DFT results

When the reaction Ru(tmm)(CO)3 → Ru(tmm)(CO)2* + CO* (Ru(tmm)(CO)3 = tricarbonyl(trimethylenemethane)ruthenium) at a full inhibitor layer of C6H6 (bound by C6H6 → C6H6*; 2.5 per nm²) on pristine Ru(0001) (lateral cell area 1.57 nm², under 10 Pa of gas) is calculated with transition-state theory on optB88-vdW//r2SCAN+rVV10 (remark: not checked against measurements; from a constrained structure, not a true saddle; includes a rearrangement of the surface; the inhibitors move aside, over an unknown barrier; the top may be a constrained point on the way into the layer; with estimated vibrations), the log10(net TOF / s⁻¹) at 150 °C, without competing reactions is -9.1, the log10(net TOF / s⁻¹) at 250 °C, without competing reactions is -7.6 and the log10(net TOF / s⁻¹) at 350 °C, without competing reactions is -6.4.
We ran transition-state theory on optB88-vdW//r2SCAN+rVV10 on the reaction MoF5* + H2 → MoHF4* + HF on SiOCH modeled as methylated amorphous SiO<sub>2</sub> with 2.8 Si-CH<sub>3</sub> and 1.4 OH groups per nm², following O-H* + MoF<sub>6</sub> → O-MoF<sub>5</sub>* + HF (lateral cell area 1.45 nm², under 10 Pa of gas) (remark: not checked against measurements; one patch of a glass that a learned potential made; the slab may have a lower form) and found that its log10(net TOF / s⁻¹) at 150 °C, without competing reactions is -17.1, its log10(net TOF / s⁻¹) at 250 °C, without competing reactions is -13.4, its log10(net TOF / s⁻¹) at 350 °C, without competing reactions is -10.9 and its log10(net TOF / s⁻¹) at 450 °C, without competing reactions is -9.1.
When the reaction [C4H9S]* + Ru(PhEt)(Et-chd) → [C4H9S]Ru(PhEt)* + Et-chd (Ru(PhEt)(Et-chd) = (1-ethyl-1,4-cyclohexadiene)(ethylbenzene)ruthenium) at a full inhibitor layer of butanethiol (bound by BuSH → C4H9S* + ½ H2; 5.6 per nm²), less one molecule per cell, on bare TiN(100) (1.78 nm² cell, gas at 10 Pa) is calculated with transition-state theory on optB88-vdW//r2SCAN+rVV10 (remark: not checked against measurements; from a constrained structure, not a true saddle; its electronic state is in doubt; the final products' energy is unknown; the reference layer relaxed to a lower form; with estimated vibrations), the log10(net TOF / s⁻¹) at 150 °C, without competing reactions is -44.2, the log10(net TOF / s⁻¹) at 250 °C, without competing reactions is -36.0 and the log10(net TOF / s⁻¹) at 350 °C, without competing reactions is -30.4.
We ran transition-state theory on r2SCAN+rVV10 on the reaction Mo(CO)6 → Mo(CO)5* + CO at a full inhibitor layer of pivalic acid (bound by tBuCOOH + NH2* → C5H9O2* + NH3; 3.4 per nm²) on a-Si<sub>3</sub>N<sub>4</sub> slab terminated by NH<sub>2</sub> (4.3 nm⁻²) and NH (4.3 nm⁻²) (lateral cell area 1.16 nm², under 10 Pa of gas) (remark: not checked against measurements; from a constrained structure, not a true saddle; its edge-sharing tetrahedra may be unusually reactive; one patch of a glass that a learned potential made; the final products' energy is unknown; the slab has a lower form; with estimated vibrations) and found that its log10(net TOF / s⁻¹) at 150 °C, without competing reactions is -66.6, its log10(net TOF / s⁻¹) at 250 °C, without competing reactions is -53.9 and its log10(net TOF / s⁻¹) at 350 °C, without competing reactions is -45.3.
We ran transition-state theory on r2SCAN+rVV10 on the reaction SiH2I2 → SiH2I* + I* at a full inhibitor layer of butanethiol (bound by BuSH → C4H9* + S* + ½ H2; 2.7 per nm²) on bare W(110) (1.48 nm² cell, gas at 10 Pa) (remark: not checked against measurements; from a constrained structure, not a true saddle; other bonds change too; the inhibitors move aside, over an unknown barrier; the top may be a constrained point on the way into the layer; with estimated vibrations) and found that its log10(net TOF / s⁻¹) at 250 °C, without competing reactions is -5.9, its log10(net TOF / s⁻¹) at 400 °C, without competing reactions is -4.8 and its log10(net TOF / s⁻¹) at 550 °C, without competing reactions is -4.1.
We ran transition-state theory on rev-vdW-DF2//r2SCAN+rVV10 on the reaction BuPO3H2 → O2P(OH)Bu* + H* (by O-H scission; BuPO3H2 = butylphosphonic acid) on hydroxylated m-ZrO<sub>2</sub>(-111) with 4.5 × 10¹⁴ bridging OH/cm² (lateral cell area 1.33 nm², under 10 Pa of gas) (remark: this method missed its lab check on sticking probabilities; a lower path may exist; includes a rearrangement of the surface; the product can fall back, so it assumes a further step that takes 1 s; the product is barely a minimum) and found that its log10(net TOF / s⁻¹) at 150 °C, without competing reactions is -0.1, its log10(net TOF / s⁻¹) at 250 °C, without competing reactions is -0.1, its log10(net TOF / s⁻¹) at 350 °C, without competing reactions is -0.1 and its log10(net TOF / s⁻¹) at 450 °C, without competing reactions is -0.9.
When the reaction SiMe2(C2H4CF3)(NMe2) → SiMe2(C2H4CF3)* + NMe2* (SiMe2(C2H4CF3)(NMe2) = (dimethylamino)dimethyl(3,3,3-trifluoropropyl)silane) on pristine Cu(111) (lateral cell area 0.88 nm², under 10 Pa of gas) is calculated with transition-state theory on r2SCAN+rVV10 (remark: this method missed its lab check on sticking probabilities; crowded by its periodic images; the product can fall back, so it assumes a further step that takes 1 s; with estimated vibrations), the log10(net TOF / s⁻¹) at 150 °C, without competing reactions is -9.6, the log10(net TOF / s⁻¹) at 250 °C, without competing reactions is -8.9, the log10(net TOF / s⁻¹) at 350 °C, without competing reactions is -9.8 and the log10(net TOF / s⁻¹) at 450 °C, without competing reactions is -10.5.
We ran transition-state theory on r2SCAN+rVV10 on the reaction MoF6 → MoF5* + F* at a full inhibitor layer of ethanol (bound by EtOH + OH* → C2H5O* + H2O; 5.4 per nm²) on a-Al<sub>2</sub>O<sub>3</sub> with a surface OH coverage of 7.2 per nm² (lateral cell area 1.11 nm², under 10 Pa of gas) (remark: not checked against measurements; one patch of a glass that a learned potential made; the product can fall back, so it assumes a further step that takes 1 s; the slab has a lower form; with estimated vibrations) and found that its log10(net TOF / s⁻¹) at 250 °C, without competing reactions is -12.1, its log10(net TOF / s⁻¹) at 400 °C, without competing reactions is -12.3 and its log10(net TOF / s⁻¹) at 550 °C, without competing reactions is -12.3.
We ran transition-state theory on rev-vdW-DF2//r2SCAN+rVV10 on the reaction MoOCl4 → MoCl4* + O* on pristine Mo(110) (lateral cell area 1.12 nm², under 10 Pa of gas) (remark: this method missed its lab check on sticking probabilities; a higher saddle may lie on the way; a lower, reacted state exists; a structure isn't fully relaxed; an unconfirmed saddle; with estimated vibrations) and found that its log10(net TOF / s⁻¹) at 150 °C, without competing reactions is 4.2, its log10(net TOF / s⁻¹) at 250 °C, without competing reactions is 4.2, its log10(net TOF / s⁻¹) at 350 °C, without competing reactions is 4.1 and its log10(net TOF / s⁻¹) at 450 °C, without competing reactions is 4.1.
When the reaction Si-H* + SiMe3(NMe2) → Si-SiMe3* + HNMe2 (SiMe3(NMe2) = (dimethylamino)trimethylsilane) on NH<sub>2</sub>- and H-passivated Si(100)-(2×1) with one of each on every dimer and the NH<sub>2</sub> groups lined up on a single side of the row (lateral cell area 1.18 nm², under 10 Pa of gas) is calculated with transition-state theory on ωB97M-V//r2SCAN+rVV10 (remark: r2SCAN+rVV10 missed its lab check on sticking probabilities; a higher saddle may lie on the way; the saddle covers only part of the step; with estimated vibrations), the log10(net TOF / s⁻¹) at 150 °C, without competing reactions is -16.0, the log10(net TOF / s⁻¹) at 250 °C, without competing reactions is -13.6, the log10(net TOF / s⁻¹) at 350 °C, without competing reactions is -11.9 and the log10(net TOF / s⁻¹) at 450 °C, without competing reactions is -10.7.
When the reaction O-H* + Hf(NMe2)4 → O-Hf(NMe2)3* + HNMe2 (Hf(NMe2)4 = tetrakis(dimethylamido)hafnium) at a full inhibitor layer of ethanol (bound by EtOH + OH* → C2H5O* + H2O; 3.4 per nm²) on amorphous MoO3 with 4.1 OH per nm² (a model of molybdenum's native oxide) (1.46 nm² cell, gas at 10 Pa) is calculated with transition-state theory on r2SCAN+rVV10 (remark: not checked against measurements; a structure isn't fully relaxed; from a constrained structure, not a true saddle; may be too low, as electrons probably enter the slab's coarsely sampled conduction band; one patch of a glass that a learned potential made; with estimated vibrations), the log10(net TOF / s⁻¹) at 150 °C, without competing reactions is 2.6, the log10(net TOF / s⁻¹) at 250 °C, without competing reactions is 3.9 and the log10(net TOF / s⁻¹) at 350 °C, without competing reactions is 3.6.